DFT results

With hybrid DFT (HSE06), we obtain for a (100)-oriented surface of Zn4Pt2Ba (P4_2/mnm, #136) (7.9 Å thick) an E_vac − E_F of 3.8 eV.

Calculations on a (110) film of Ir5CoAl4 (about 8 Å thick) with hybrid DFT (HSE06) (remark: doubtful) yield an E_vac − E_F of 5.0 eV.

With HSE06+D3(BJ), we obtain for a free-standing 2D crystal of AgNbTaS4 (P3m1, #156) (2 layers thick) (remark: doubtful) an E_vac − E_F of 6.0 eV.

With DFT (r2SCAN), we obtain for a (0001)-oriented surface of Ta3Te4 (P6_3/m, #176) (3.6 Å thick) an E_vac − E_F of 4.2 eV.

Calculations on a (110)-oriented surface of Ru3MoV2 (P4/mmm, #123) (8.2 Å thick) with DFT (r2SCAN) yield an E_vac − E_F of 4.7 eV.

With hybrid DFT (HSE06), we obtain for the (110) surface of HfZr3N4 (P4/mmm) (9.1 Å film) an E_vac − E_F of 1.9 eV.

Calculations on a (11-20)-oriented surface of Al2CuNi2 (R3m, #160) (6.7 Å thick) with DFT-PBEsol yield an E_vac − E_F of 4.5 eV.

With DFT-PBEsol, we obtain for a (001)-oriented film of GaInCa3 (thickness ≈ 8 Å, indexed as {110} in the underlying tetragonal cell, Li substituted for the outermost Ca) an E_vac − E_F of 3.6 eV.

Calculations on the (110) surface of AuO (P21/c) (7.8 Å film) with WC yield an E_vac − E_F of 6.2 eV.

With hybrid DFT (HSE06), we obtain for the (100) surface of Ca6Mg5Al (Immm) (8.2 Å film) an E_vac − E_F of 3.2 eV.

With hybrid DFT (HSE06), we obtain for the (110) surface of Mn3Pt2Ni5 (Pmmm) (4.2 Å film) (remark: doubtful: the k-mesh, or the interpolation on it, may be too coarse) an E_vac − E_F of 4.4 eV.

Calculations on a (100)-oriented surface of Ag4Sr (I4/mmm, #139) (4.3 Å thick) with DFT (LDA) (remark: doubtful) yield an E_vac − E_F of 4.2 eV.